NbV2Co4B7 in Cmcm, orthorhombic was studied in PBE, where its maximum local spin moment equals 0.280 μB.
SbAlNP in P3m1, trigonal was studied in r2SCAN, where its atomic volume equals 19.9 A^3/atom.
CdZn3S2Se2 in R3m (+1.2% biaxial strain in the (11-20) plane) was studied in PBEsol (remark: doubtful), where its static k value equals 10.2.
Within PET-OMat-S+D3(BJ) (machine-learned potential), W2S3Se in Cm is found to have an atomic volume of 18.2 A^3/atom.
Pd2PtNiGe2 in P-6m2, hexagonal was studied in PBEsol, where its lattice constant a equals 4.162 Å, its c-axis length equals 5.654 Å, its density equals 11.98 g/cm³ and its mean nearest-neighbour distance equals 2.505 Å.
Mg2CdCaSe4 in Cm (on the lattice of Mg2CdCaS4) was studied in PW91, where its electron band mass equals 0.19 mₑ.
Within PBE+D3(BJ), β-GaS in P63/mmc (+2% biaxial strain in the (0001) plane) is found to have a lowest optical phonon frequency at Γ (imaginary shown as negative) of 23.59 cm^-1.
Within GFN1-xTB (tight binding), Ga4SbP3As2 in Cm, monoclinic (+2% biaxial strain in the (001) plane, other dimensions held) is found to have an E(ε) − E(0) of 6.851 meV atom⁻¹ and a mean in-plane stress (negative in compression) of 2.204 GPa.